Compound & Space group & System & Functional & Remark & Result \\
\hline
Si$_3$Ti$_5$ & P6$_3$/mcm, no. 193 & at the r2SCAN equilibrium geometry & LAK & - & ρ₀λ product along a (constant mean free path approximation) 27.2 ×10⁻¹⁶ Ω m²; ρ₀λ product along c (constant mean free path approximation) 16.0 ×10⁻¹⁶ Ω m²; ρ$_{0λ}$ from the directionally averaged conductivity in the constant-mean-free-path approximation 22.1 ×10⁻¹⁶ Ω m² \\
α-Ti & P63/mmc & r2SCAN structure & DFT-r2SCAN & the lattice has imaginary phonons at 295 K in one or more functionals & ρ₀λ product along a (constant mean free path approximation) 12.9 ×10⁻¹⁶ Ω m²; ρ₀λ product along c (constant mean free path approximation) 10.4 ×10⁻¹⁶ Ω m²; ρ$_{0λ}$ from the directionally averaged conductivity in the constant-mean-free-path approximation 11.9 ×10⁻¹⁶ Ω m² \\
H$_2$PdZr$_2$ & I4/mmm, no. 139 & at the r2SCAN equilibrium geometry & r²SCAN with spin–orbit coupling & - & ρ₀λ product along a (constant mean free path approximation) 9.32 ×10⁻¹⁶ Ω m²; ρ₀λ product along c (constant mean free path approximation) 9.47 ×10⁻¹⁶ Ω m²; ρ$_{0λ}$ from the directionally averaged conductivity in the constant-mean-free-path approximation 9.37 ×10⁻¹⁶ Ω m² \\
WGe2 & Pnma & r2SCAN structure, axes b < a < c & DFT-r2SCAN & - & ρ₀λ product along a (constant mean free path approximation) 87.5 ×10⁻¹⁶ Ω m²; ρ₀λ product along b (constant mean free path approximation) 56.6 ×10⁻¹⁶ Ω m²; ρ₀λ product along c (constant mean free path approximation) 80.7 ×10⁻¹⁶ Ω m²; ρ$_{0λ}$ from the directionally averaged conductivity in the constant-mean-free-path approximation 72.3 ×10⁻¹⁶ Ω m² \\
Y5S7 & C2/m & r2SCAN structure, axes b < c < a & DFT-r2SCAN & - & ρ$_{0λ}$ from the directionally averaged conductivity in the constant-mean-free-path approximation 64.1 ×10⁻¹⁶ Ω m² \\
GeNbPt & Pnma, no. 62 & crystal structure from r2SCAN, cell edges b, a, c in order of increasing length & DFT-r2SCAN & - & ρ₀λ product along a (constant mean free path approximation) 20.8 ×10⁻¹⁶ Ω m²; ρ₀λ product along b (constant mean free path approximation) 22.1 ×10⁻¹⁶ Ω m²; ρ₀λ product along c (constant mean free path approximation) 18.4 ×10⁻¹⁶ Ω m²; ρ$_{0λ}$ from the directionally averaged conductivity in the constant-mean-free-path approximation 20.3 ×10⁻¹⁶ Ω m² \\
AuPb$_2$ & I4/mcm, no. 140 & at the r2SCAN equilibrium geometry & DFT-r2SCAN & - & ρ₀λ product along a (constant mean free path approximation) 14.2 ×10⁻¹⁶ Ω m²; ρ₀λ product along c (constant mean free path approximation) 17.0 ×10⁻¹⁶ Ω m²; ρ$_{0λ}$ from the directionally averaged conductivity in the constant-mean-free-path approximation 15.0 ×10⁻¹⁶ Ω m² \\
YZn$_{12}$ & I4/mmm, no. 139 & at the r2SCAN equilibrium geometry & r²SCAN with spin–orbit coupling & - & ρ₀λ product along a (constant mean free path approximation) 20.0 ×10⁻¹⁶ Ω m²; ρ₀λ product along c (constant mean free path approximation) 11.1 ×10⁻¹⁶ Ω m²; ρ$_{0λ}$ from the directionally averaged conductivity in the constant-mean-free-path approximation 15.8 ×10⁻¹⁶ Ω m² \\
AsNbNi & Pnma, no. 62 & crystal structure from r2SCAN, cell edges b, a, c in order of increasing length & r²SCAN with spin–orbit coupling & - & ρ₀λ product along a (constant mean free path approximation) 48.9 ×10⁻¹⁶ Ω m²; ρ₀λ product along b (constant mean free path approximation) 53.2 ×10⁻¹⁶ Ω m²; ρ₀λ product along c (constant mean free path approximation) 47.4 ×10⁻¹⁶ Ω m²; ρ$_{0λ}$ from the directionally averaged conductivity in the constant-mean-free-path approximation 49.7 ×10⁻¹⁶ Ω m² \\
D022 Al$_3$Ti & - & at the r2SCAN equilibrium geometry & LAK & - & ρ₀λ product along a (constant mean free path approximation) 14.0 ×10⁻¹⁶ Ω m²; ρ₀λ product along c (constant mean free path approximation) 14.9 ×10⁻¹⁶ Ω m²; ρ$_{0λ}$ from the directionally averaged conductivity in the constant-mean-free-path approximation 14.3 ×10⁻¹⁶ Ω m² \\
Cu$_2$LaMg & P6$_3$/mmc, no. 194 & at the r2SCAN equilibrium geometry & DFT-PBEsol & - & ρ₀λ product along a (constant mean free path approximation) 10.3 ×10⁻¹⁶ Ω m²; ρ₀λ product along c (constant mean free path approximation) 23.3 ×10⁻¹⁶ Ω m²; ρ$_{0λ}$ from the directionally averaged conductivity in the constant-mean-free-path approximation 12.7 ×10⁻¹⁶ Ω m² \\
anti-CdI2-type Ag$_2$F & - & at the r2SCAN equilibrium geometry & DFT-PBEsol & - & ρ₀λ product along a (constant mean free path approximation) 17.2 ×10⁻¹⁶ Ω m²; ρ₀λ product along c (constant mean free path approximation) 73.0 ×10⁻¹⁶ Ω m²; ρ$_{0λ}$ from the directionally averaged conductivity in the constant-mean-free-path approximation 23.1 ×10⁻¹⁶ Ω m² \\
Ir3Ge7-type Mo$_3$Sb$_7$ & - & at the r2SCAN equilibrium geometry & r²SCAN with spin–orbit coupling & - & ρ₀λ figure of merit in the constant-mean-free-path approximation 25.5 ×10⁻¹⁶ Ω m² \\
LaP$_2$Ru$_2$ & I4/mmm, no. 139 & at the r2SCAN equilibrium geometry & DFT-r2SCAN & - & ρ₀λ product along a (constant mean free path approximation) 18.1 ×10⁻¹⁶ Ω m²; ρ₀λ product along c (constant mean free path approximation) 9.21 ×10⁻¹⁶ Ω m²; ρ$_{0λ}$ from the directionally averaged conductivity in the constant-mean-free-path approximation 13.7 ×10⁻¹⁶ Ω m² \\
Ga$_2$Mg & P6$_3$/mmc, no. 194 & at the r2SCAN equilibrium geometry & r²SCAN with spin–orbit coupling & - & ρ₀λ product along a (constant mean free path approximation) 15.6 ×10⁻¹⁶ Ω m²; ρ₀λ product along c (constant mean free path approximation) 22.5 ×10⁻¹⁶ Ω m²; ρ$_{0λ}$ from the directionally averaged conductivity in the constant-mean-free-path approximation 17.4 ×10⁻¹⁶ Ω m² \\
B$_2$Ir$_5$Sc$_2$Si & P4/mbm, no. 127 & at the r2SCAN equilibrium geometry & DFT-PBEsol & - & ρ₀λ product along a (constant mean free path approximation) 61.8 ×10⁻¹⁶ Ω m²; ρ₀λ product along c (constant mean free path approximation) 9.93 ×10⁻¹⁶ Ω m²; ρ$_{0λ}$ from the directionally averaged conductivity in the constant-mean-free-path approximation 22.5 ×10⁻¹⁶ Ω m² \\
ZrGa2-type Al$_2$Ti & - & crystal structure from r2SCAN, cell edges a, c, b in order of increasing length & DFT-PBEsol & - & ρ₀λ product along a (constant mean free path approximation) 14.4 ×10⁻¹⁶ Ω m²; ρ₀λ product along b (constant mean free path approximation) 20.2 ×10⁻¹⁶ Ω m²; ρ₀λ product along c (constant mean free path approximation) 24.1 ×10⁻¹⁶ Ω m²; ρ$_{0λ}$ from the directionally averaged conductivity in the constant-mean-free-path approximation 18.7 ×10⁻¹⁶ Ω m² \\
orthorhombic Ni$_2$Si & - & - & RPBE & not checked against measurements & ρ₀λ product along a (constant mean free path approximation) 11.1 ×10⁻¹⁶ Ω m²; ρ₀λ product along b (constant mean free path approximation) 12.2 ×10⁻¹⁶ Ω m²; ρ₀λ product along c (constant mean free path approximation) 12.9 ×10⁻¹⁶ Ω m²; (ρ₀λ)_avg, average over transport directions, constant mean free path 12.0 ×10⁻¹⁶ Ω m² \\
LaPd2Sb2 & P4/nmm & r2SCAN structure & LAK & - & ρ₀λ product along a (constant mean free path approximation) 18.5 ×10⁻¹⁶ Ω m²; ρ₀λ product along c (constant mean free path approximation) 30.9 ×10⁻¹⁶ Ω m²; ρ$_{0λ}$ from the directionally averaged conductivity in the constant-mean-free-path approximation 21.3 ×10⁻¹⁶ Ω m² \\
AgLi$_2$Pb & F-43m, no. 216 & at the r2SCAN equilibrium geometry & DFT-HSE06 & - & ρ₀λ figure of merit in the constant-mean-free-path approximation 12.8 ×10⁻¹⁶ Ω m² \\
BiLa$_2$N & P4/nmm, no. 129 & at the r2SCAN equilibrium geometry & r²SCAN with spin–orbit coupling & without dispersion, so weakly bound layers or chains may lie too far apart; its Fermi surface is small, so slight doping could change this greatly; it has a gap, or nearly one, in some functional, so may be no metal & ρ₀λ product along a (constant mean free path approximation) 203 ×10⁻¹⁶ Ω m²; ρ₀λ product along c (constant mean free path approximation) 357 ×10⁻¹⁶ Ω m²; ρ$_{0λ}$ from the directionally averaged conductivity in the constant-mean-free-path approximation 237 ×10⁻¹⁶ Ω m² \\
Ni$_4$P$_4$Ta$_5$ & I4/m, no. 87 & at the r2SCAN equilibrium geometry & DFT-HSE06 & - & ρ₀λ product along a (constant mean free path approximation) 29.3 ×10⁻¹⁶ Ω m²; ρ₀λ product along c (constant mean free path approximation) 20.2 ×10⁻¹⁶ Ω m²; ρ$_{0λ}$ from the directionally averaged conductivity in the constant-mean-free-path approximation 25.5 ×10⁻¹⁶ Ω m² \\
Au$_2$Sc$_2$Sn & P4/mbm, no. 127 & at the r2SCAN equilibrium geometry & r²SCAN with spin–orbit coupling & - & ρ₀λ product along a (constant mean free path approximation) 46.2 ×10⁻¹⁶ Ω m²; ρ₀λ product along c (constant mean free path approximation) 8.79 ×10⁻¹⁶ Ω m²; ρ$_{0λ}$ from the directionally averaged conductivity in the constant-mean-free-path approximation 19.1 ×10⁻¹⁶ Ω m² \\
CdGeLi$_2$ & Fm-3m, no. 225 & at the r2SCAN equilibrium geometry & LAK & the lattice has imaginary phonons at 295 K in one or more functionals & ρ₀λ figure of merit in the constant-mean-free-path approximation 12.7 ×10⁻¹⁶ Ω m² \\
KAu4In2 & I4/mcm & r2SCAN structure & DFT-HSE06 & - & ρ₀λ product along a (constant mean free path approximation) 28.8 ×10⁻¹⁶ Ω m²; ρ₀λ product along c (constant mean free path approximation) 10.6 ×10⁻¹⁶ Ω m²; ρ$_{0λ}$ from the directionally averaged conductivity in the constant-mean-free-path approximation 18.3 ×10⁻¹⁶ Ω m² \\
Ga$_4$NiY & Cmcm, no. 63 & crystal structure from r2SCAN, cell edges a, c, b in order of increasing length & DFT-PBEsol & - & ρ₀λ product along a (constant mean free path approximation) 13.2 ×10⁻¹⁶ Ω m²; ρ₀λ product along b (constant mean free path approximation) 24.2 ×10⁻¹⁶ Ω m²; ρ₀λ product along c (constant mean free path approximation) 14.1 ×10⁻¹⁶ Ω m²; ρ$_{0λ}$ from the directionally averaged conductivity in the constant-mean-free-path approximation 15.9 ×10⁻¹⁶ Ω m² \\
PdYZn & Pnma, no. 62 & crystal structure from r2SCAN, cell edges b, a, c in order of increasing length & LAK & - & ρ₀λ product along a (constant mean free path approximation) 16.0 ×10⁻¹⁶ Ω m²; ρ₀λ product along b (constant mean free path approximation) 10.1 ×10⁻¹⁶ Ω m²; ρ₀λ product along c (constant mean free path approximation) 42.6 ×10⁻¹⁶ Ω m²; ρ$_{0λ}$ from the directionally averaged conductivity in the constant-mean-free-path approximation 16.2 ×10⁻¹⁶ Ω m² \\
As$_2$Ir$_2$La & P4/nmm, no. 129 & at the r2SCAN equilibrium geometry & DFT-r2SCAN & - & ρ₀λ product along a (constant mean free path approximation) 17.7 ×10⁻¹⁶ Ω m²; ρ₀λ product along c (constant mean free path approximation) 30.4 ×10⁻¹⁶ Ω m²; ρ$_{0λ}$ from the directionally averaged conductivity in the constant-mean-free-path approximation 20.6 ×10⁻¹⁶ Ω m² \\
damiaoite (In$_2$Pt) & - & - & LAK & not checked against measurements & ρ₀λ figure of merit in the constant-mean-free-path approximation 9.57 ×10⁻¹⁶ Ω m² \\
hexagonal Pt$_3$Zr & - & at the r2SCAN equilibrium geometry & DFT-HSE06 & - & ρ₀λ product along a (constant mean free path approximation) 84.4 ×10⁻¹⁶ Ω m²; ρ₀λ product along c (constant mean free path approximation) 41.9 ×10⁻¹⁶ Ω m²; ρ$_{0λ}$ from the directionally averaged conductivity in the constant-mean-free-path approximation 63.0 ×10⁻¹⁶ Ω m² \\
NbPSe & Immm, no. 71 & r2SCAN-relaxed structure, a < b < c & DFT-PBEsol & - & ρ₀λ product along a (constant mean free path approximation) 19.0 ×10⁻¹⁶ Ω m²; ρ₀λ product along b (constant mean free path approximation) 18.6 ×10⁻¹⁶ Ω m²; ρ₀λ product along c (constant mean free path approximation) 30.3 ×10⁻¹⁶ Ω m²; ρ$_{0λ}$ from the directionally averaged conductivity in the constant-mean-free-path approximation 21.5 ×10⁻¹⁶ Ω m² \\
CoAs2 & Pnnm & r2SCAN structure, axes c < a < b & DFT-HSE06 & - & ρ₀λ product along a (constant mean free path approximation) 53.3 ×10⁻¹⁶ Ω m²; ρ₀λ product along b (constant mean free path approximation) 73.9 ×10⁻¹⁶ Ω m²; ρ₀λ product along c (constant mean free path approximation) 11.0 ×10⁻¹⁶ Ω m²; ρ$_{0λ}$ from the directionally averaged conductivity in the constant-mean-free-path approximation 24.3 ×10⁻¹⁶ Ω m² \\